DFT results

r²SCAN's bands fitted to HSE06's (with spin-orbit coupling) gives Ba3In2P4 in C2/c a HSE06 band gap of the underlying bands, including spin–orbit coupling of 1.82 eV.

r²SCAN's bands fitted to HSE06's (with spin-orbit coupling) predicts that cesium metaphosphate (CsPO3) in P2_1/c has a HSE06 band gap of the underlying bands, including spin–orbit coupling of 7.29 eV.

r²SCAN's bands fitted to HSE06's (with spin-orbit coupling) predicts that Mg2SnGeP4 in I-4 has a HSE06 band gap of the underlying bands, including spin–orbit coupling of 2.26 eV.

r²SCAN's bands fitted to HSE06's (with spin-orbit coupling) predicts that Li2InAlSe4 in I-4 has a HSE06 band gap of the underlying bands, including spin–orbit coupling of 3.12 eV.

r²SCAN's bands fitted to HSE06's (with spin-orbit coupling) gives Na2SiS3 in Cmc2_1 a HSE06 band gap of the underlying bands, including spin–orbit coupling of 4.19 eV.

r²SCAN's bands fitted to HSE06's (with spin-orbit coupling) predicts that RbCaAs in P4/nmm has a HSE06 band gap of the underlying bands, including spin–orbit coupling of 2.09 eV.

r²SCAN's bands fitted to HSE06's (with spin-orbit coupling) predicts that TaI2Cl2 in Immm has a HSE06 band gap of the underlying bands, including spin–orbit coupling of 1.89 eV.

r²SCAN's bands fitted to HSE06's (with spin-orbit coupling) gives Tl2Cu2SnS4 in Ibam a HSE06 band gap of the underlying bands, including spin–orbit coupling of 0.86 eV.

r²SCAN's bands fitted to HSE06's (with spin-orbit coupling) gives RbLaS4 in P4/nbm a HSE06 band gap of the underlying bands, including spin–orbit coupling of 2.31 eV.

r²SCAN's bands fitted to HSE06's (with spin-orbit coupling) predicts that zinc thiogallate (ZnGa2S4) in P-42m has a HSE06 band gap of the underlying bands, including spin–orbit coupling of 3.14 eV.

r²SCAN's bands fitted to HSE06's (with spin-orbit coupling) gives CdIn2SnP4 in I-42m (temperature: 300, bands: hse06, carriers: holes, doping: 19) a HSE06 band gap of the underlying bands, including spin–orbit coupling of 1.29 eV.

r²SCAN's bands fitted to HSE06's (with spin-orbit coupling) predicts that KGaSb4 in Pnma has a HSE06 band gap of the underlying bands, including spin–orbit coupling of 0.75 eV.

r²SCAN's bands fitted to HSE06's (with spin-orbit coupling) predicts that Ga2SbSe4 in P4/nnc has a HSE06 band gap of the underlying bands, including spin–orbit coupling of 2.30 eV.

r²SCAN's bands fitted to HSE06's (with spin-orbit coupling) gives Zn2SeS in P-4m2 a HSE06 band gap of the underlying bands, including spin–orbit coupling of 2.58 eV.

r²SCAN's bands fitted to HSE06's (with spin-orbit coupling) predicts that Sc2WO6 in P4_2/mnm has a HSE06 band gap of the underlying bands, including spin–orbit coupling of 3.91 eV.

r²SCAN's bands fitted to HSE06's (with spin-orbit coupling) gives MgGa2Te4 in I-4 a HSE06 band gap of the underlying bands, including spin–orbit coupling of 1.90 eV.

r²SCAN's bands fitted to HSE06's (with spin-orbit coupling) predicts that CdZn4Te5 in P3m1 has a HSE06 band gap of the underlying bands, including spin–orbit coupling of 1.56 eV.

r²SCAN's bands fitted to HSE06's (with spin-orbit coupling) gives MgZnS2 in P-4m2 a HSE06 band gap of the underlying bands, including spin–orbit coupling of 3.73 eV.

r²SCAN's bands fitted to HSE06's (with spin-orbit coupling) gives Sr3BiN in Pm-3m a HSE06 band gap of the underlying bands, including spin–orbit coupling of 0.59 eV.

r²SCAN's bands fitted to HSE06's (with spin-orbit coupling) predicts that AgCuZnSiTe4 in I-4 has a HSE06 band gap of the underlying bands, including spin–orbit coupling of 0.79 eV.

r²SCAN's bands fitted to HSE06's (with spin-orbit coupling) predicts that CdZn4Se5 in I-4m2 has a HSE06 band gap of the underlying bands, including spin–orbit coupling of 1.98 eV.

r²SCAN's bands fitted to HSE06's (with spin-orbit coupling) gives Mg5CdO6 in P-3m1 (temperature: 900, bands: hse06, carriers: electrons, doping: 19) a HSE06 band gap of the underlying bands, including spin–orbit coupling of 4.10 eV.

r²SCAN's bands fitted to HSE06's (with spin-orbit coupling) gives LaHfSbO6 in P312 a HSE06 band gap of the underlying bands, including spin–orbit coupling of 5.17 eV.

r²SCAN's bands fitted to HSE06's (with spin-orbit coupling) predicts that Sr2Bi2Te5 in P-3m1 has a HSE06 band gap of the underlying bands, including spin–orbit coupling of 0.12 eV.